Formula  Symmetry  System  Method  net spin magnetic moment per cell [μ_B]
AgBa₈As₅  #82  Ge_As (site 1 of 2), dopant: Ge, 20%  LDA  0.995